First-principles data

- Ni7Pd5 (C2/m): r2SCAN with spin–orbit coupling magnetocrystalline anisotropy energy per unit volume 0.69 MJ/m³, magneto-crystalline anisotropy energy E_MCA 0.093 meV per magnetic atom, anisotropy field Ba 3.0 T, magnetic hardness parameter κ 1.63, theoretical limit of the magnetic energy product (BH)_max 65 kJ/m³
- ZnV2S4 (Ima2): r2SCAN with spin–orbit coupling magnetocrystalline anisotropy energy per unit volume 0.039 MJ/m³, magneto-crystalline anisotropy energy E_MCA 0.015 meV per magnetic atom
- FePd2Pt9 (P4/mmm): r2SCAN with spin–orbit coupling magnetocrystalline anisotropy energy per unit volume -1.02 MJ/m³, magneto-crystalline anisotropy energy E_MCA -1.1 meV per magnetic atom
- MgNi9Al2 (P4/mmm): r2SCAN with spin–orbit coupling magnetocrystalline anisotropy energy per unit volume 0.024 MJ/m³, magneto-crystalline anisotropy energy E_MCA 0.0022 meV per magnetic atom
- Y2VZnN (P4/mmm): r2SCAN with spin–orbit coupling magnetocrystalline anisotropy energy per unit volume 0.070 MJ/m³, magneto-crystalline anisotropy energy E_MCA 0.041 meV per magnetic atom, anisotropy field Ba 0.62 T, magnetic hardness parameter κ 1.04, theoretical limit of the magnetic energy product (BH)_max 16 kJ/m³
- ScFeGa5 (P4/mmm): r2SCAN with spin–orbit coupling magnetocrystalline anisotropy energy per unit volume -0.25 MJ/m³, magneto-crystalline anisotropy energy E_MCA -0.18 meV per magnetic atom
- ZrTi2Zn9 (R-3m): r2SCAN with spin–orbit coupling magnetocrystalline anisotropy energy per unit volume -0.050 MJ/m³, magneto-crystalline anisotropy energy E_MCA -0.028 meV per magnetic atom
- Sr2Co3 (P-3m1): r2SCAN with spin–orbit coupling magnetocrystalline anisotropy energy per unit volume 0.032 MJ/m³, magneto-crystalline anisotropy energy E_MCA 0.0084 meV per magnetic atom
- NiMnTeS (R3m): r2SCAN with spin–orbit coupling magnetocrystalline anisotropy energy per unit volume -0.11 MJ/m³, magneto-crystalline anisotropy energy E_MCA -0.057 meV per magnetic atom
- CoNi2Rh (Ama2): r2SCAN with spin–orbit coupling magnetocrystalline anisotropy energy per unit volume 0.12 MJ/m³, magneto-crystalline anisotropy energy E_MCA 0.012 meV per magnetic atom
- BaMoCoP2 (I-4m2): r2SCAN with spin–orbit coupling magnetocrystalline anisotropy energy per unit volume -0.27 MJ/m³, magneto-crystalline anisotropy energy E_MCA -0.17 meV per magnetic atom
- OsBr2Cl2 (Cmmm): r2SCAN with spin–orbit coupling magnetocrystalline anisotropy energy per unit volume 0.48 MJ/m³, magneto-crystalline anisotropy energy E_MCA 0.38 meV per magnetic atom
- Co2Pt3 (I4/mmm): r2SCAN with spin–orbit coupling magnetocrystalline anisotropy energy per unit volume 1.04 MJ/m³, magneto-crystalline anisotropy energy E_MCA 0.22 meV per magnetic atom, anisotropy field Ba 3.0 T, magnetic hardness parameter κ 1.29, theoretical limit of the magnetic energy product (BH)_max 156 kJ/m³
- SrCr2O4 (P21/m): r2SCAN with spin–orbit coupling magnetocrystalline anisotropy energy per unit volume 0.065 MJ/m³, magneto-crystalline anisotropy energy E_MCA 0.017 meV per magnetic atom
- Fe2Rh9Cu (P4/mmm): r2SCAN with spin–orbit coupling magnetocrystalline anisotropy energy per unit volume -0.27 MJ/m³, magneto-crystalline anisotropy energy E_MCA -0.14 meV per magnetic atom
- Zr6MnGa2 (P-62m): r2SCAN with spin–orbit coupling magnetocrystalline anisotropy energy per unit volume 0.075 MJ/m³, magneto-crystalline anisotropy energy E_MCA 0.085 meV per magnetic atom
- Rb3MnIn3Br8 (R-3m): r2SCAN with spin–orbit coupling magnetocrystalline anisotropy energy per unit volume -0.0018 MJ/m³
- RhCu2 (P-3m1): r2SCAN with spin–orbit coupling magnetocrystalline anisotropy energy per unit volume -0.71 MJ/m³, magneto-crystalline anisotropy energy E_MCA -0.17 meV per magnetic atom
- CoRhCuGe (F-43m): r2SCAN with spin–orbit coupling magnetocrystalline anisotropy energy per unit volume 0.028 MJ/m³, magneto-crystalline anisotropy energy E_MCA 0.0089 meV per magnetic atom
- Fe6ZnGe (P-6m2): r2SCAN with spin–orbit coupling magnetocrystalline anisotropy energy per unit volume -1.04 MJ/m³, magneto-crystalline anisotropy energy E_MCA -0.11 meV per magnetic atom
- Zr3CoIr (C2/m): r2SCAN with spin–orbit coupling magnetocrystalline anisotropy energy per unit volume 0.013 MJ/m³, magneto-crystalline anisotropy energy E_MCA 0.0078 meV per magnetic atom
- MgMnCu4In2 (P4/mmm): r2SCAN with spin–orbit coupling magnetocrystalline anisotropy energy per unit volume 0.0006 MJ/m³, magneto-crystalline anisotropy energy E_MCA 0.0004 meV per magnetic atom
- CoRhPt2 (P4mm): r2SCAN with spin–orbit coupling magnetocrystalline anisotropy energy per unit volume 2.45 MJ/m³, magneto-crystalline anisotropy energy E_MCA 0.86 meV per magnetic atom, anisotropy field Ba 7.6 T, magnetic hardness parameter κ 2.16, theoretical limit of the magnetic energy product (BH)_max 131 kJ/m³
- Co2MnIn (P4/mmm): r2SCAN with spin–orbit coupling magnetocrystalline anisotropy energy per unit volume -0.22 MJ/m³, magneto-crystalline anisotropy energy E_MCA -0.025 meV per magnetic atom